Calculated properties

Compound  Symmetry  System  Functional  Remark  Result
loss of fluorine from Al(CH3CH(CH2)CH3)2F* to form Al(CH3CH(CH2)CH3)2* and F* on aluminum-terminated NiAl(100)  -  -  RPBE//rev-vdW-DF2  -  energy barrier for the surface reaction from the adsorbed initial state 0.40 eV; Ea,app (from the gas-phase reactant) -0.55 eV
β-Si3N4  P63/m  interstitial B, with the pure elements as reservoirs  DFT-HSE06  a lower state may be missing; not checked against measurements  defect formation energy at the valence band maximum (q = -4) 23.04 eV
clean Rh(111) single-crystal surface  -  ordered monolayer of the alkyne C10H18 (R-C≡CH → RCC* + ½ H2, R = octyl), grafting density 4.02 molecules/nm², 1 per simulation cell  rev-vdW-DF2  this kind of calculation missed its lab check; such tilts were far too large  θ_tilt of the chains (vs surface normal) 46 deg
SiH3CH3 on Ni-terminated δ-Ni2Si(100) (b < a < c setting) with 2.9 CH2CHCH2 nm⁻² preadsorbed  -  surface cell area 1.05 nm²  rev-vdW-DF2  the layer rearranges into a higher form than its reference, and a lower one may exist  net QTAIM charge on the adsorbate -0.03 e; ΔWF on adsorption -0.10 eV; highest-frequency harmonic mode of the adsorbate 3039 cm-1
gas-phase ion-pair formation e⁻ + Zr(NMe2)(OH) → Zr(OH)⁻ + NMe2⁺ (rearranged) + e⁻  -  -  CCSD(T)//ωB97X-D3(BJ)  not checked against measurements; a ground state's spin is unsure  thermodynamic energy threshold E_thr at 0 K 9.03 eV
substrate-free film of 6 cation layers cut parallel to (0001) from a wurtzite-type ZnO crystal (P63mc)  -  2×2 supercell, 1 NH2⁻ adsorbed on the positive surface and as many H⁺ on the negative surface per 36 Å² cell  r2SCAN+rVV10  not checked against measurements  interlayer relaxation between cation layers 1 and 2 relative to the bulk (numbered from the positive polar surface) -4.2 %; interlayer relaxation between cation layers 2 and 3 relative to the bulk (numbered from the positive polar surface) -2.0 %; interlayer relaxation between cation layers 3 and 4 relative to the bulk (numbered from the positive polar surface) -2.2 %; interlayer relaxation between cation layers 4 and 5 relative to the bulk (numbered from the positive polar surface) -2.1 %; interlayer relaxation between cation layers 5 and 6 relative to the bulk (numbered from the positive polar surface) -1.8 %
4H-SiC  No. 186  complex of B incorporated on the C sublattice and Al incorporated on the Si sublattice, most stable geometry for each charge state  DFT-HSE06  not checked against measurements  formation energy change ΔE_form at the VBM for defect charge +4 and a -1.5% hydrostatic change in cell volume 6 meV; formation energy change ΔE_form at the VBM for defect charge +4 and a +1.5% hydrostatic change in cell volume -14 meV; ΔE_form (-2% biaxial strain, (001) plane, q = +4, EF at VBM) 270 meV; ΔE_form (-1% strain, uniaxial stress ∥ [100], q = +4, EF at VBM, most stable orientation) 266 meV; ΔE_form (+1% strain, uniaxial stress ∥ [100], q = +4, EF at VBM, most stable orientation) 132 meV
the reaction CH3CH2I* → CH2CH2I* + H* on Ru(0001) precovered with 1.9 chd per nm²  -  1.59 nm² cell, chd: 1,3-cyclohexadiene  harmonic transition-state theory on r2SCAN+rVV10//rev-vdW-DF2  the same calculation in rev-vdW-DF2 missed its lab check on clean surfaces' barriers; any barrier to entering the layer is left out; only an estimate, as no saddle converged; may be too fast, as any rise to the separated fragments isn't counted; a reactant or product has no intact minimum; further bonds break past the saddle  log10 of the reactive sticking probability at 300 °C, assuming no blocking by the layer -0.3
amorphous InGaZnO_x (In/Ga/Zn molar ratio 10/1/1)  -  O atom (bonded to 4 In; 2.88 Å from the defect) at an O vacancy holding two H (charge +2; as one H on metal and a hydroxyl; the missing O was bonded to 2 In and 1 Ga; nearest metals Ga at 1.8 Å, In at 2.0 Å, In at 2.3 Å, In at 3.2 Å and In at 3.5 Å)  DFT-r2SCAN  not checked against measurements; a learned potential made the glass; without the cell's charged background, about 0.2 eV higher per unit of positive charge; with the core hole its sign may differ  O 1s binding energy shift without final-state effects, relative to the O average in the defect-free film 0.60 eV; defect-induced initial-state shift in the O 1s binding energy of the same atom 0.33 eV
α-cristobalite SiO2(101) slab bearing 4.9 single silanols (≡Si-OH) per square nanometer of surface  -  band of the Si-O stretch of OH bonded to Si (mixed with the bend of OH bonded to Si; motion of the slab's own bonds; 5 modes per cell) at the reacting site before the step O-H* + RuCp2 → O-Ru(C5H5)* + CpH, cell area 1.6 nm²  rev-vdW-DF2  -  mean length of the bonds involved in the stretch 1.644 Å
WC  P-6m2  WC-type structure, in biaxial tension in (11-20), equal strains in the plane, free along its normal  DFT-r2SCAN  past the first instability in r2SCAN  through-thickness strain at 12% equibiaxial strain -4.2 %; through-thickness strain at 14% equibiaxial strain -4.7 %; through-thickness strain at 16% equibiaxial strain -5.2 %; through-thickness strain at 18% equibiaxial strain -6.1 %
transition state of the gas-phase reaction Ru(cyclo[CHCHCHCHN])(EtCp) + SiH(OSiH3)3 → RuH(cyclo[CHCHCHCHN]) + Si(OSiH3)3(cyclo[C(CH2CH3)CHCHCHCH])  -  singlet path, step 1 of 2; second reactant: a molecular model of a hydride; surface modeled: silica  ωB97X-D3(BJ)  -  Ru-C bond length (bond that breaks during the reaction) 2.10 Å; Ru-C MBO (bond broken on reaction) 2.80; Si-H bond length (bond that breaks during the reaction) 1.49 Å; Si-H MBO (bond broken on reaction) 0.77; r(Ru–H) for the bond made in the reaction 1.96 Å; Mayer bond order (MBO) of the Ru–H bond created during the reaction 0.19
fluorinated (010)-oriented beta-phase Ga2O3, fluorine areal density 11.6×10¹⁴ cm⁻²  -  reaction Ga* + 3 F* + 2 NH3(g) → Ga vacancy + GaF(NH2)2(g) + 2 HF(g) at a top Ga atom (originally bonded to 3 F and 2 O), 1.37 nm² surface cell  RPBE//r2SCAN+rVV10  r2SCAN+rVV10 missed its lab check on which materials etch; the surface is metastable, as it has a lower form  overall energy of reaction per atom etched 3.01 eV
gallium zinc oxide (amorphous, 1 Ga per 1 Zn)  -  O atom (bonded to 1 Ga and 2 Zn; 3.22 Å from the defect) at an O vacancy (charge 0; the missing O was bonded to 2 Ga and 1 Zn; nearest metals Ga at 1.2 Å, Ga at 1.7 Å, Zn at 2.7 Å, Ga at 3.1 Å and Zn at 3.3 Å)  LAK on r2SCAN geometries  such values missed their lab check; a learned potential made the glass  electric quadrupole coupling constant C_Q of the O-17 nucleus 4.37 MHz
an adlayer of CH3O on Al/Cu-terminated η2-CuAl(001) (axes b < c < a)  -  1.23 nm² cell  RPBE//rev-vdW-DF2  not checked against measurements; the surface itself rearranges  adlayer energy of formation normalized per adsorbate, 4.1 adsorbates per nm², reference gases CH4, H2O and H2 0.30 eV; adlayer energy of formation normalized per adsorbate, 5.7 adsorbates per nm², reference gases CH4, H2O and H2 0.38 eV
phosphosilicate glass with one P to eight Si (modelled as Si32P4O74)  -  reaction P=O + HCl → P(Cl)-OH of one molecule with one P=O bond, at one 1.45 Å bond picked as typical, with the attacked P bonded to O at 1.45, O at 1.57, O at 1.58 and O at 1.58 Å, and the double bond's O to 1 P, with the molecule beside it, before it reacts  r2SCAN+rVV10  the glass is a bond-switching model  interatomic separation of the attacked P and the double bond's O 1.45 Å; separation between the P under attack and the incoming molecule's Cl 5.34 Å; Cl(molecule)–H(transferred) distance 1.29 Å; O–H separation, O of the double bond to the transferred H 2.74 Å